DFT results

crystal; space group; theory; magnetic moment [μB/atom]
hexagonal GaTi5; P-6m2, no. 187; GGA-PBE; 0.00
trigonal Cu2SrS2; P-3m1, no. 164; HSE06 hybrid DFT; 0.00
orthorhombic BiPdSr; Pnma, no. 62; r2SCAN meta-GGA; 0.00
orthorhombic AgNaS; Fddd, no. 70; r2SCAN meta-GGA; 0.00
orthorhombic Sb2O3; Iba2, no. 45; r2SCAN+D4; 0.00
tetragonal Ag5RbSe3; P4/nbm, no. 125; r2SCAN+rVV10; 0.00
tetragonal RuReLa2Si2; P-4m2, no. 115; r2SCAN meta-GGA; 0.00
orthorhombic InIrLa; Pnma, no. 62; r2SCAN meta-GGA; 0.00